At the PET-OMat-S (machine-learned potential) level, a neutral Mo antisite on the Te site (Mo_{Te}) (site 4 of 4) in WMo3Te8 in P-6m2 (supercell size: 36 atoms, reference: pure elements) (remark: doubtful: it includes the strain energy of another functional's geometry) shows a formation energy E_f of 3.95 eV.
At the PBE+D3(BJ) level, a neutral Te-site vacancy (V_{Te}) in Zr2S2SeTe in P3m1 (supercell size: 24 atoms, reference: pure elements) shows a formation energy E_f of 1.56 eV.
According to r²SCAN, a (110) slab of IrCuAl2 in Cmme (4.3 Å thick film) has a specific surface energy of 1.76 J/m².
At the GGA-PBEsol level, a neutral Au-site vacancy (V_{Au}) in Ca2AuAgSb4 in P-4m2 (supercell size: 32 atoms, reference: pure elements) shows a formation energy E_f of 0.98 eV.
According to optB88-vdW, HfPtSe3Te in Pm has a mean density of states in a window of roughly ±0.4 eV centred on EF of 0.227 states/eV per atom, a G_Hill of 19.54 GPa, a polycrystalline Young's modulus (Hill) of 49.37 GPa and a Poisson's ratio from the Hill-averaged bulk and shear moduli of 0.263.
At the r²SCAN level, a neutral Ge-site vacancy (V_{Ge}) (next to 2 Ge and 2 Sn) in SnGe3 in P-4m2 (calculated in a cell of 32 atoms) shows a mean density of states in a window of roughly ±0.4 eV centred on EF of 0.221 states/eV per atom.
According to GGA-PBE, a (010) slab of AgCuSnSe3 in Cm (4.1 Å thick film) (remark: doubtful: it includes the strain energy of another functional's geometry) has a specific surface energy of 0.21 J/m².
According to GGA-PBE, a (010) slab of YF3 in Pnma (3.5 Å thick film) has a specific surface energy of 0.35 J/m².
According to GGA-PBE, YMn6Sn2Si2Ge2 in P6/mmm has an E_form of -0.26 eV/atom.
According to r²SCAN, PbCdSe2 in P4/mmm has a mean density of states in a window of roughly ±0.4 eV centred on EF of 0.126 states/eV per atom.
At the r2SCAN+rVV10 level, a substitutional Ru impurity at the Ta site (Ru_{Ta}) (site 4 of 4) in Ta5NbN6 in Cm (substituted fraction x = 1/10) shows a substitution energy of 4.62 eV.
At the revTPSS level, the (110) surface of AlInN2 in P4/mmm (6.6 Å film) (remark: doubtful: it includes the strain energy of another functional's geometry) shows a specific surface energy of 0.73 J/m².